DFT results

| formula | space group | case | experiment | method | calculated band gap [eV] |
|---|---|---|---|---|---|
| NaAgN2O4 | Cm | - | - | HSE06@PBE | 3.62 |
| NaO3Br | P213 | on the lattice of NaO3Cl | unstrained NaO3Br (P213): optical gap = 4.85 eV (single crystal, fundamental absorption, indirect transitions, optical absorption) | PBE0@PBE | 6.86 |
| MgZn5S6 | R3 | - | - | HSE06@PBE | 3.56 |
| Ca2ZrTeO6 | C2/m | - | - | DFT (PBEsol) | 1.92 |